- 4H-SiC in P63mc, complex formed by vanadium on the Si site and F in an interstitial position, 4H polytype, charge -2, spin 1, on the hexagonal site of Si, about Cs symmetry, nucleus: Si with 4 C at 1.84 to 1.89 Å, 3.08 Å from the atom with the most spin, mean of 3 alike: DD-PBE0 on HSE06 geometries site spin magnetisation (Voronoi-cell integration) 0.012 electrons
- o-HfO2 in Pca21, O_{i}-O_{i}, charge -1, spin 1/2, about C1 symmetry, nucleus: Hf with 9 O at 2.03 to 2.85 Å, 2.08 Å from the atom with the most spin: DD-PBE0 on HSE06 geometries (remark: this charge is never the stable one; the electron may be partly the host's own) site spin magnetisation (Voronoi-cell integration) -0.013 electrons
- monoclinic ZrO2, Al_{Zr}-H_{i}, charge +1, spin 1/2, about C1 symmetry, nucleus: O with 1 Al at 1.98 Å and 3 Zr at 2.22 to 2.70 Å, 2.47 Å from the atom with the most spin: r2SCAN on HSE06 geometries (remark: a lower, rearranged state exists) site spin magnetisation (Voronoi-cell integration) 0.142 electrons
- ordered Hf0.5Zr0.5O2 in Pc, point defect Ag_{Hf}, polar orthorhombic phase, Hf and Zr in alternate (001) planes, charge -2, spin 1/2, about C1 symmetry, nucleus: Hf with 7 O at 2.05 to 2.26 Å, 3.7 Å from the atom with the most spin: PBEsol on HSE06 geometries site spin magnetisation (Voronoi-cell integration) 0.003 electrons
- hexagonal La2O3 in P-3m1, Ge on La's site next to a vacancy of La, charge -1, spin 1/2, about C1 symmetry, nucleus: La with 7 O at 2.34 to 2.71 Å, 2.71 Å from the atom with the most spin: DD-PBE0 on HSE06 geometries (remark: this charge is never the stable one) site spin magnetisation (Voronoi-cell integration) -0.006 electrons
- diamond cubic Si in Fd-3m, Ga on Si's site next to interstitial Mn, charge +1, spin 5/2, about C3v symmetry, nucleus: Si with 4 Si at 2.34 to 2.42 Å and 1 Mn at 2.52 Å, 2.52 Å from the atom with the most spin, mean of 3 alike: DD-PBE0 on HSE06 geometries site spin magnetisation (Voronoi-cell integration) 0.065 electrons
- GaP, Si_{Ga}-H_{i}, charge +1, spin 1/2, about C3v symmetry, nucleus: P with 1 Si at 2.24 Å and 3 Ga at 2.38 to 2.41 Å, 4.31 Å from the atom with the most spin, mean of 3 alike: DD-PBE0 on HSE06 geometries (remark: this charge is never the stable one) site spin magnetisation (Voronoi-cell integration) 0.025 electrons
- GaAs, Ga_{As}-S_{As}, charge 0, spin 1/2, about C1 symmetry, nucleus: As with 4 Ga at 2.45 to 2.49 Å, 3.94 Å from the atom with the most spin: r2SCAN on HSE06 geometries (remark: sensitive to the k-mesh) site spin magnetisation (Voronoi-cell integration) 0.063 electrons
- rutile SnO2 in P42/mnm, point defect Zn_{Sn}, charge 0, spin 1, about C2v symmetry, nucleus: Sn with 6 O at 2.05 to 2.08 Å, 4.8 Å from the atom with the most spin, mean of 4 alike: r2SCAN on HSE06 geometries (remark: a lower, rearranged state exists) site spin magnetisation (Voronoi-cell integration) 0.000 electrons
- alpha-Al2O3, N_{O}-Zr_{Al}, charge +1, spin 1/2, about C1 symmetry, nucleus: Al with 5 O at 1.81 to 2.03 Å and 1 N at 1.93 Å, 1.93 Å from the atom with the most spin: DD-PBE0 on HSE06 geometries site spin magnetisation (Voronoi-cell integration) 0.000 electrons